DFT results

Crystal & Space group & Case & Method & Remark & Result \\
\hline
KYSiS$_4$ & P2$_1$, #4 & - & DFT-r2SCAN & signs depend on the cell's orientation & r$_{63}$ -0.24 pm/V; r$_{41}$ 0.01 pm/V \\
strontium hexaaluminate (SrAl$_{12}$O$_{19}$) & - & oxygen 1s core state, reference: IrO2, in space group 136 & DFT-r2SCAN & - & BE relative to the VBM 529.30 eV; binding energy shift ΔE$_B$ -0.70 eV; core-level shift in the initial-state approximation -3.42 eV; final-state relaxation component of ΔBE 2.72 eV \\
Zn3WN4 & Pmn21 & - & DFT-r2SCAN & - & frequency of the highest phonon mode 894 cm⁻¹; highest zone-centre LO frequency 890 cm⁻¹; phonon band center 367 cm⁻¹; Debye temperature from the mean phonon frequency 705 K; widest gap in the phonon density of states 165 cm⁻¹; zero-point vibrational energy (ZPVE) 68.3 meV atom⁻¹ \\
MgCdSi2As4 & I-4 & - & DFT-r2SCAN & - & CBM shift per unit temperature at room temperature excluding lattice expansion -0.21 meV/K; ZPR_c at fixed lattice constants -35 meV; conduction band edge shift at room temperature (fixed lattice) -79 meV \\